With DFT (r2SCAN), we obtain for NiRhCu6 [P4/mmm] a resistivity × MFP, worst axis of 8.78 ×10⁻¹⁶ Ω m². With r²SCAN+rVV10, we obtain for Sb6O5F8 [P1] a G of 8.0 GPa, an elastic modulus of 20.9 GPa, a Poisson's ratio σ of 0.31, a density ρ of 4.98 g cm⁻³, an incompressibility K of 15.2 GPa and an AU of 4.6.